amorphous In-Ga-Zn oxide (In:Ga:Zn = 3:1:1), H atom (neighbours Ga at 1.67 Å (which has 4 O), In at 1.79 Å (5 O); nearest O at 2.35 and 2.44 Å) at interstitial H (charge -1; as H on metal; nearest metals Ga at 1.7 Å, In at 1.8 Å, Zn at 2.7 Å, In at 3.2 Å and In at 3.3 Å) by LAK on r2SCAN geometries (remark: such values missed their lab check, which had only other elements; a learned potential made the glass; usually not the lowest form at this charge) → quadrupole coupling C_Q of ²H 0.107 MHz, field-gradient asymmetry η 0.05
amorphous indium gallium zinc oxide with an atomic ratio of In:Ga:Zn = 2:1:1, H atom (of a hydroxyl; nearest O at 0.970 and 2.39 Å; its O has In at 2.20 Å (which has 5 O), In at 2.27 Å (6 O), In at 2.42 Å (6 O)) at interstitial H (charge +1; as a hydroxyl; nearest metals In at 2.6 Å, In at 2.7 Å, In at 2.7 Å, Zn at 2.8 Å and Ga at 3.2 Å) by LAK on r2SCAN geometries (remark: such values missed their lab check, which had only other elements; a learned potential made the glass) → quadrupole coupling C_Q of ²H 0.292 MHz, field-gradient asymmetry η 0.04
amorphous indium gallium zinc oxide with an atomic ratio of In:Ga:Zn = 4:1:1, H atom (of a hydroxyl; nearest O at 0.973 and 2.50 Å; its O has In at 2.12 Å (which has 6 O), Zn at 2.13 Å (5 O), In at 2.31 Å (6 O)) at interstitial H (charge -1; as a hydroxyl; nearest metals In at 2.5 Å, Zn at 2.6 Å, In at 2.7 Å, In at 2.7 Å and In at 3.0 Å) by HSE06 on r2SCAN geometries (remark: such values missed their lab check, which had only other elements; a learned potential made the glass; it may ionize in a larger cell; metals trap two of the electrons, and in HSE06 such forms are almost never as stable as charge +1) → quadrupole coupling C_Q of ²H 0.276 MHz, field-gradient asymmetry η 0.05
amorphous InGaZnO₄ generated with a cooling rate of 3 K/ps, H atom (neighbours Ga at 1.66 Å (which has 3 O), In at 2.04 Å (4 O); nearest O at 2.69 and 2.80 Å) at an O vacancy holding two H (charge +2; as one H on metal and a hydroxyl; the missing O was bonded to 1 In, 1 Ga and 1 Zn; nearest metals In at 2.0 Å, Ga at 2.0 Å, Zn at 2.5 Å, Zn at 2.9 Å and Ga at 2.9 Å) by LAK on r2SCAN geometries (remark: such values missed their lab check, which had only other elements; a learned potential made the glass) → quadrupole coupling C_Q of ²H 0.081 MHz, field-gradient asymmetry η 0.04